monoclinic HfO2 (space group P21/c), Mg on Hf's site next to Ta on Hf's site, charge -2, spin 1/2, about C1 symmetry, nucleus: O with 1 Ta at 1.98 Å, 1 Hf at 2.00 Å and 1 Mg at 2.04 Å, 1.98 Å from the atom with the most spin by r2SCAN on HSE06 geometries → quadrupolar coupling constant χ of oxygen-17 1.30 MHz, Voronoi atomic spin population ρ 0.011 electrons
ordered Hf₀.₅Zr₀.₅O₂ (space group No. 7), (Al_{Hf}–Hᵢ) defect complex, polar orthorhombic phase, Hf and Zr in alternate (001) planes, charge +1, spin 1/2, about C1 symmetry, nucleus: O with 1 H at 0.98 Å, 1 Al at 1.94 Å, 1 Zr at 2.43 Å and 1 Hf at 2.59 Å, 2.48 Å from the atom with the most spin by r2SCAN on HSE06 geometries (remark: a lower, rearranged state exists) → quadrupolar coupling constant χ of oxygen-17 -4.78 MHz, Voronoi atomic spin population ρ 0.074 electrons